DFT results

With optB88-vdW//rev-vdW-DF2, we obtain for the O-transfer step from adsorbed CF₂O to the Rh(100) surface, CF₂O* → CF₂* + O* (remark: the same calculation in rev-vdW-DF2 missed its lab check) an activation energy (Ea) relative to the adsorbed reactant state of 0.88 eV and an apparent activation barrier, referenced to the gas-phase reactant of 0.09 eV.
With PBEsol on r2SCAN geometries, we obtain for Sb diffusion via vacancies in titanium (P6₃/mmc) (on the Ti sublattice, in a pair with one Ti vacancy) (remark: the same calculation in r2SCAN missed its lab check on differences between solutes) an Ea for diffusion, equilibrium cv of 2.66 eV and a Q at fixed vacancy concentration of 0.45 eV.
Calculations on the etch step (*Ge)(*GeH)2GeH + NH3(g) → (*GeH)2GeH(NH2) + *GeH (NH3 breaking the Ge-Ge back bond) on Ge(110) with a single hydrogen atom chemisorbed on each first-layer germanium atom (simulation cell of 1.36 nm²) with RPBE//r2SCAN+rVV10 (remark: not checked against measurements) yield a reactant adsorption energy (negative if bound) of 0.06 eV, a reaction energy from separated reactants to product of 1.13 eV and an energy of reaction from isolated reactants to product at the most favorable site sampled of 1.07 eV.
With rev-vdW-DF2, we obtain for the surface reaction N₂O_ads → N₂_ads + O_ads on Mo(110) with 10.7 × 10¹⁴ cm⁻² of preadsorbed O (in-plane cell area 1.12 nm²) (remark: this method missed its lab check on clean surfaces' barriers; the layer rearranges into a higher form than its reference, and a lower one may exist; an adsorbed state may be short-lived; it may split as it lands; the layer has a lower arrangement that the search missed) an activation energy (Ea) relative to the adsorbed reactant state of 0.11 eV.